[LAK on r²SCAN geometries] amorphous In-Ga-Zn oxide (In:Ga:Zn = 1:3:2), O atom (bonded to 1 In, 1 Ga and 1 Zn; 3.45 Å from the defect) at interstitial H (charge -1; as H on metal; nearest metals Ga at 1.5 Å, Zn at 2.5 Å, In at 2.5 Å, Ga at 3.0 Å and Zn at 3.4 Å) (remark: such values missed their lab check; a learned potential made the glass; usually not the lowest form at this charge): ¹⁷O quadrupolar coupling constant C_Q = 5.23 MHz